Computed values

Formula; Case; Functional; Remark; Result
glassy InGaZnO4; "O atom (bonded to 2 In and 1 Zn; to 2 In and 2 Zn without the defect; 2.75 Å from the defect) at an O vacancy holding one H (charge +1; as H on metal; the missing O was bonded to 1 In, 1 Ga and 2 Zn; nearest metals Ga at 1.9 Å, Zn at 2.3 Å, Zn at 2.4 Å, In at 2.5 Å and Zn at 3.2 Å)"; r2SCAN; "not checked against measurements; a learned potential made the glass; without the cell's charged background, about 0.2 eV higher per unit of positive charge; with the core hole its sign may differ"; "O 1s BE shift (initial state only) vs. mean O BE of the defect-free film -0.48 eV; initial-state O 1s core-level shift (CLS) from the same atom's binding energy in the pristine structure -0.13 eV"
SiH2Cl2* dissociation to SiHCl2* + H* at the (321) surface of molybdenum; -; rev-vdW-DF2; "this method missed its lab check; it probably has a faster way to split; the saddle is mainly another motion than the bond's breaking; further bonds break past the saddle"; "ETS − EIS, with the adsorbed reactant as initial state 0.07 eV; apparent activation barrier, referenced to the gas-phase reactant -0.76 eV"
V_O near the GeO2/Ge(001) interface; 0.6 Å into the amorphous GeO2 from interface 1, total charge 0, reaction: Ge-Ge + H2O → Ge-OH + H-Ge; r²SCAN + transition-state theory with a kT/h prefactor; "one path at one site in one model; an end point may not be fully relaxed; may include a change elsewhere in the stack; the path dips below its start; not checked against measurements"; "log10 of the forward rate constant (s⁻¹) from the ZPE-corrected barrier at 125 °C 6.5; log10 of the forward rate constant (s⁻¹) from the ZPE-corrected barrier at 400 °C 9.4"
Cl-covered Si(001)-2×1; reaction GeH2(g) + Cl* → GeH2Cl* (insertion in a surface bond) at a surface Ge atom next to Si, 2.36 nm² cell; transition-state theory on r²SCAN+rVV10; "not checked against measurements; a barrierless path may exist"; log10 k (s⁻¹) for barrier crossing from the adsorbed state, 1000 °C 12.2